Computed values

crystal  symmetry  system  method  remark  result  experimental value
orthorhombic Cu<sub>2</sub>GeTe<sub>4</sub>Tl<sub>2</sub>  Fmm2  neutral point defect Tl<sub>Te</sub> (site 2 of 2), 36-atom cell, from the pure elements  r2SCAN+SOC  doubtful: it includes the strain energy of another functional's geometry  formation energy E<sub>f</sub> 1.2 eV  -
Cr2Al  P-3m1  -  MS-PBEl  doubtful: it includes the strain energy of another functional's geometry  formation enthalpy 0.0 eV per atom  Cr2Al (C11, I4/mmm): formation enthalpy = -32.7 kJ/mol
monoclinic HfO<sub>8</sub>SnZn<sub>4</sub>  P2/m  point defect S<sub>O</sub> (next to 2 Sn and 2 Zn), 1 in 16  r2SCAN+D3(BJ)-ATM  -  ΔE<sub>sub</sub> 2.8 eV  -
monoclinic Cl<sub>4</sub>W  C2/m  -  DFT-HSE06  -  calculated gap between the highest occupied and lowest unoccupied levels 1.131 eV  -
rhombohedral HgMg<sub>2</sub>Se<sub>5</sub>Zn<sub>2</sub>  R3m  -  DFT-HSE06  -  calculated minimum direct band gap 1.474 eV  -
tetragonal MgSi<sub>3</sub>Sr<sub>2</sub>Zn<sub>4</sub>  P-4m2  neutral point defect N<sub>i</sub>, 30-atom cell  DFT-PBEsol  -  D(E) averaged from about 0.4 eV below to about 0.4 eV above E<sub>F</sub> 0.268 states/eV per atom  -
trigonal Rb<sub>6</sub>SeTe<sub>5</sub>  P31m  -  DFT-HSE06  -  V/N 47 Å3/atom  -
tetragonal Cd<sub>3</sub>Mg<sub>2</sub>S<sub>5</sub> (100) surface  I-4m2  4.1 Å film  WC  -  surface formation energy 0.5 J/m^2  -